With r²SCAN, we obtain for a rhombohedral Au6 Ba2 Pd1 Si1(10-10) slab (space group R-3m) (7.6 Å film) a DOS within ~0.2 eV of E_F of 0.277 states/eV per atom.
Calculations on a rhombohedral ordered InTe0.4Se0.2S0.4(11-20) slab (space group R-3m) (6.2 Å film) with r²SCAN+SOC yield a DOS within ~0.2 eV of E_F of 0.175 states/eV per atom.
Calculations on the (110) surface of Nb5Pd4As4 (space group I4/m) (14.8 Å film) with r²SCAN yield a DOS within ~0.2 eV of E_F of 0.448 states/eV per atom.
Calculations on hexagonal Mg3 Pd1 (space group P6_3/mmc) with GGA-PBEsol yield a DOS within ~0.2 eV of E_F of 0.450 states/eV per atom.
Calculations on a nanosheet of CdI2-type TiTe2 (3 layers) with r²SCAN+D3(BJ) yield a DOS within ~0.2 eV of E_F of 0.399 states/eV per atom.
Calculations on an orthorhombic Al5 Ti6 W1(010) slab (space group Cmmm) (12.3 Å film) with vdW-DF2 yield a DOS within ~0.2 eV of E_F of 1.089 states/eV per atom.
With HSEsol, we obtain for a hexagonal Hf1 Mo1 Si1(10-10) slab (space group P-62m) (18.2 Å film) a DOS within ~0.2 eV of E_F of 0.619 states/eV per atom.
Calculations on a slab cut parallel to the (010) plane of B2 Ca1 Ir2 (about 9 Å thick, with Sr for the outermost Ca) with HSE12s yield a DOS within ~0.2 eV of E_F of 0.329 states/eV per atom.
With GGA-PBEsol, we obtain for the (100) surface of Y5PtS4 (space group I4/mmm) (5.9 Å film) a DOS within ~0.2 eV of E_F of 0.719 states/eV per atom.
With r²SCAN+rVV10, we obtain for a L10 PtHg(110) slab (4.2 Å film) (remark: doubtful) a DOS within ~0.2 eV of E_F of 0.448 states/eV per atom.
Calculations on tetragonal Ba4 Ca1 Zn1 (space group P4/mmm) with r²SCAN yield a DOS within ~0.2 eV of E_F of 1.405 states/eV per atom.
With N12, we obtain for a slab cut parallel to the (100) plane of Mo6 Ta2 W1 (about 12 Å thick (on the ordered crystal's own axes), with Nb for the outermost Mo) a DOS within ~0.2 eV of E_F of 0.618 states/eV per atom.